At the PET-OMAD-S (machine-learned potential) level, thortveitite-type indium pyrosilicate shows a Debye temperature Θ$_{D}$ from the average sound velocity of 510.6 K.